DFT results

formula & space group & system & method & result \\
\hline
NiSi2 & Fm-3m & at 3 GPa & revPBE & near-Fermi-level density of states (DOS, window half-width ≈ 0.2 eV) 0.292 states/eV per atom; average v_F 6.657 10⁵ m/s \\
Ga₄Al₃P₃As₄ & R3m, rhombohedral & - & DFT-PBE & calculated band gap E_g 0.95 eV \\